Calculated properties

WSSe, sheet / DFT-PBE / formation energy: -0.70 eV/atom
ordered Zr<sub>0.25</sub>Ti<sub>0.75</sub>O<sub>2</sub> [#21], (100) biaxial strain, ε = +2.4% / rigid-ion Morse (force field) / volume: 12.5 Å³/atom
ordered Hf<sub>0.5</sub>Zr<sub>0.5</sub>C [#166], -3.6% [1-100] uniaxial strain / PET-OMat-S (machine-learned potential) / volume: 12.5 Å³/atom
La<sub>2</sub>MgO<sub>4</sub> [#139], (001) biaxial strain, ε = -0.8% / DFT (r2SCAN) / strain normal to the (001) plane: 0.579 %
Cd<sub>5</sub>MgS<sub>3</sub>Se<sub>3</sub> [#156] / DFT-PBEsol (remark: without LO-TO splitting) / highest zone-center phonon frequency: 360 cm-1
N<sub>4</sub>Sn<sub>3</sub> [#220] / DFT (r2SCAN) (remark: doubtful: it includes the strain energy of another functional's geometry) / energy relative to the P31c structure: 11.52 meV/atom
SrCaTi2O6 [P4mm], on the lattice of SrPbTi2O6 / HSE03 / calculated band gap: 3.05 eV
AsGa<sub>3</sub>Sb<sub>2</sub> [#156] / DFT (r2SCAN) (remark: doubtful) / density of states within about 0.2 eV of the Fermi level: 0.016 states/eV per atom
BiLaRb [#139] / MACE-MPA-0 (machine-learned potential) (remark: without LO-TO splitting) / highest zone-center phonon frequency: 102 cm-1
rutile O<sub>2</sub>V [#136], relaxed from P21/c / DFT-PBE / density: 4.612 g/cm³ / mean distance to the nearest neighbour: 1.923 Å / lattice constant a: 4.586 Å / lattice constant c: 2.840 Å / shortest distance from V to another atom: 1.923 Å; vs measured: density 4.65 g/cm³ (C4 (rutile type)), a = 4.554, c = 2.85 Å (O2V (R), rutile)
CdCu<sub>3</sub>S<sub>4</sub> [#99], using the CdSn<sub>3</sub>S<sub>4</sub> cell parameters / DFT (LDA) / density of states within about 0.2 eV of the Fermi level: 0.563 states/eV per atom
Al<sub>8</sub>Cu<sub>3</sub>Ir [#21], (001) biaxial strain, ε = +2% / DFT (r2SCAN) / longest distance from Ir to its first shell of neighbours: 2.599 Å / strain normal to the (001) plane: -1.947 %
MoReSe<sub>4</sub>, ultrathin sheet, uniaxially strained in-plane by -1.6%, normal to a shortest lattice vector / DFT-PBE / transverse strain in the plane: 0.371 %
ordered SnS<sub>1.75</sub>Se<sub>0.25</sub> [#8], under biaxial strain of +3% in the (100) plane, other dimensions fixed / PBE+D3(BJ) (remark: doubtful) / mean electron effective mass: 0.41 m_e
ScAlN2 [P4/mmm], -2% uniaxial strain along [100] / GW (G0W0 from PBE) / calculated band gap: 1.55 eV
CsCl-type RhIn [Pm-3m] / DFT-PBE (remark: doubtful) / mean Fermi velocity: 3.750 10⁵ m/s